{"formula": "Co-Ni-Al compound CoNiAl2", "sg": "#26", "case": "(0 1 0) facet, film 4.9 angstroms in thickness", "xc": "PET-OMat-S (machine-learned potential)", "surface energy per unit area [J/m²]": 1.44}
{"formula": "cadmium nickel oxide (CdNiO2)", "sg": "#156", "case": "(11-20) facet, film 6.5 angstroms in thickness", "xc": "DFT (PBE)", "remark": "doubtful: it includes the strain energy of another functional's geometry", "surface energy per unit area [J/m²]": 0.59}
{"formula": "gallium aluminum oxide (GaAlO3)", "sg": "#148", "case": "(0001) facet, film 8.9 angstroms in thickness", "xc": "PBE+D3", "remark": "doubtful: it includes the strain energy of another functional's geometry", "surface energy per unit area [J/m²]": 1.67}
{"formula": "beryllium yttrium niobium silicide (Be2YNbSi2)", "sg": "#164", "case": "(11-20) facet, film 7.5 angstroms in thickness", "xc": "DFT (PBE)", "surface energy per unit area [J/m²]": 1.66}
{"formula": "Ni-Al compound Ni3Al4", "sg": "#12", "case": "(0 0 1) facet, film 13.5 angstroms in thickness", "xc": "DFT (PBEsol)", "surface energy per unit area [J/m²]": 1.63}
{"formula": "orthorhombic tridymite (SiO2)", "sg": "#20", "case": "(1 1 0) facet, film 13.2 angstroms in thickness", "xc": "DFT (PBE)", "surface energy per unit area [J/m²]": 1.76, "measured": "SiO2 (amorphous): mean surface energy 0.259 J/m² (296 K, heat of solution)"}
{"formula": "Zr3Te2S", "sg": "R32", "case": "(10-10) surface, 3.7 Å film", "xc": "r2SCAN+SOC", "remark": "doubtful: it includes the strain energy of another functional's geometry", "surface energy per unit area [J/m²]": 0.91}
{"formula": "hexagonal MoP", "case": "(11-20) facet, film 11.4 angstroms in thickness", "xc": "RPBE", "remark": "doubtful: it includes the strain energy of another functional's geometry", "surface energy per unit area [J/m²]": 2.17}